First-principles data

Calculations on Li4AgCl5 (R-3m) with DFT-r2SCAN yield a hole mass (harmonic mean over directions) of 2.921 m_e.
Calculations on TiAl3Co4 (Im-3m) with DFT-PBEsol yield a bulk modulus of 197 GPa.
Calculations on As₂CdSn₂ (R-3m, No. 166) ([11-20]–[1-100] shear strain: +4.5%) with DFT-r2SCAN yield a lowest optical phonon at the zone centre (negative if imaginary) of 56.54 cm⁻¹.
Calculations on ordered CdSe₀.₅S₀.₂₅Te₀.₂₅ (Pm, No. 6) with PET-OMat-S+D3(BJ) (machine-learned potential) yield a bulk modulus of 48 GPa.
With PET-OMat-S (machine-learned potential), we obtain for ordered Mg₀.₂₅Zn₀.₇₅O (Pmm2, No. 25) a volume of 12.4 Å³/atom.
With GW (G0W0 from r2SCAN), we obtain for O₈Si₃Ti (Cmmm, No. 65) a computed smallest direct gap of 4.174 eV.
With DFT-HSE06, we obtain for Li₂SiSrTe₄ (I-42m, No. 121) ((001) plane strained biaxially by +0.8%) a computed smallest direct gap of 1.315 eV, an energy relative to the unstrained cell of 0.553 meV/atom and a mean in-plane stress, positive in tension of 0.368 GPa.
With DFT-r2SCAN, we obtain for SeTe₂Zn₃ (Immm, No. 71) a density of states within about 0.2 eV of the Fermi level of 0.313 states/eV per atom.
Calculations on Ca₈CoPt (Fm-3m, No. 225) with DFT-r2SCAN yield a volume of 34.9 Å³/atom.
With DFT-r2SCAN, we obtain for ZrWSn2S8 (C2/m) a volume of 23.5 Å³/atom.
Calculations on SSe₇SnZr₃ (P3m1, No. 156) with TM yield a hole mass (harmonic mean over directions) of 0.299 m_e.
With DFT (LDA), we obtain for Pb3Si (Pmma) a volume of 32.2 Å³/atom.